compound  space group  theory  result  observed
Si  I-43m  DFT-r2SCAN  max. EO coefficient rij 0.76 pm/V; maximum electro-optic figure of merit n³r 27.3 pm/V; largest n³r divided by the dielectric constant along the field 2.50 pm/V; real part of the refractive index 3.296  Si (diamond, Fd-3m): refractive index 3.4975 (at 1350 nm)
BaCaZnP2  Cmc21  r²SCAN and r²SCAN+rVV10  max. EO coefficient rij 3.68 pm/V; maximum electro-optic figure of merit n³r 94.8 pm/V; largest n³r divided by the dielectric constant along the field 5.46 pm/V  -
AgGaTeS  Cc  r²SCAN and r²SCAN+rVV10  max. EO coefficient rij 7.32 pm/V; maximum electro-optic figure of merit n³r 175 pm/V; largest n³r divided by the dielectric constant along the field 15.7 pm/V  -
KCaP3O9  P-6c2  DFT-r2SCAN  max. EO coefficient rij 0.27 pm/V; maximum electro-optic figure of merit n³r 0.93 pm/V; largest n³r divided by the dielectric constant along the field 0.18 pm/V  -
Mg2ZnO3 (magnesium zinc oxide)  Cmc21  DFT-r2SCAN  max. EO coefficient rij 3.18 pm/V; maximum electro-optic figure of merit n³r 18.5 pm/V; largest n³r divided by the dielectric constant along the field 2.53 pm/V  -
Ga2Se2S  Cc  DFT-r2SCAN  max. EO coefficient rij 5.66 pm/V; maximum electro-optic figure of merit n³r 91.0 pm/V; largest n³r divided by the dielectric constant along the field 7.67 pm/V  -
Li2CdSiS4  Pmn21  DFT-r2SCAN  max. EO coefficient rij 1.45 pm/V; maximum electro-optic figure of merit n³r 13.4 pm/V; largest n³r divided by the dielectric constant along the field 1.78 pm/V  -
Ti2Pt2InSb  I-42d  DFT-r2SCAN  max. EO coefficient rij 1.43 pm/V; maximum electro-optic figure of merit n³r 120 pm/V; largest n³r divided by the dielectric constant along the field 4.82 pm/V  -